First-principles data

rubidium cerium protactinium sulfide Rb3Ce2PaS6 [C2/m, no. 12] by r²SCAN+rVV10 => magnetic moment per atom 0.33 Bohr magnetons per atom